Simulation summary

r2SCAN+SOC predicts that conduction electrons in La$_{3}$Ge$_{3}$Cl$_{2}$ (C2/m) (remark: The undoped crystal's own electrons and holes change the coefficient by 10 μV/K or more up to 10²¹ per cm³ at 300 K, up to 10²¹ at 600 K and up to 10²¹ at 900 K, and the second set's often at heavier doping and lower temperature too. Those values hang on the overlap, and on giving electrons and holes the same relaxation time. r2SCAN can close a real gap. HSE06 gives these bands no gap) has a thermoelectric power at 300 K and a carrier density of 1e+18 cm⁻³ of -10 uV/K, a thermoelectric power at 300 K and a carrier density of 1e+19 cm⁻³ of -10 uV/K, a thermoelectric power at 300 K and a carrier density of 1e+20 cm⁻³ of -9 uV/K and a thermoelectric power at 300 K and a carrier density of 1e+21 cm⁻³ of -6 uV/K.